Crystal & Space group & System & Method & Result \\
\hline
CuMgSrF8 & Cm, #8 & - & LDA+U & magnetic moment 0.09 μB per atom \\
HgCd4SeTe4 & Cm, #8 & vanadium-for-Cd substitution (site 4 of 4), 1 out of 12 & PBE0-1/3 & calculated gap between filled and empty levels 1.713 eV; net spin moment of the cell 3 μB; largest spin moment on one atom 2.701 μB \\
Al10AsP7Sb2 & Pm, #6 & - & PET-OMat-S (machine-learned potential) & bulk modulus 81 GPa \\
Bi10Se3 & R-3m, #166 & - & HSEsol & calculated gap between filled and empty levels 0.000 eV \\
SrBiBS4 & P-1 & neutral S-on-Bi antisite, 28-atom cell & r2SCAN & net spin moment of the cell 1 μB; largest spin moment on one atom 0.242 μB \\
Tl2PdHgCl6 & C2/m & (100) surface, 10.3 Å film & rSCAN & calculated smallest direct gap 1.846 eV \\
Au8Sb & I4/mmm & - & PBEsol & calculated band gap 0.00 eV \\
Zn2Au2La & I4/mmm, #139 & (100) surface, 6.1 Å thick film & PET-MAD-S 1.6 (machine-learned potential) & surface energy 1.18 J/m² \\
WRu5Si4 & P4/mmm & Pd substituting for Ru (8-fold site), 20% Pd & r2SCAN & lattice constant a 2.883 Å; lattice constant c 15.78 Å; mean distance from the doped site to its 8 nearest neighbours 2.639 Å; change in volume per atom 2.511 % \\
Ga2Zn3AlCu10 & Amm2, #38 & - & PET-OMAD-S (machine-learned potential) & shear modulus (Hill average) 51.26 GPa; Young's modulus (Hill average) 135.7 GPa; highest zone-centre vibration of the computed cell 312.9 cm⁻¹; Poisson's ratio (Hill average) 0.324; longitudinal speed of sound in a polycrystal 4.821 km/s; transverse speed of sound in a polycrystal 2.461 km/s \\
BaGeP2 & I-42d, #122 & - & HSE06 & formation energy -0.66 eV per atom \\
Au2PtLa8 & - & (110) slab, roughly 10 angstroms thick, using the ordered phase's crystallographic axes, outermost lanthanum atoms replaced by lutetium & HISS & work function 3.01 eV \\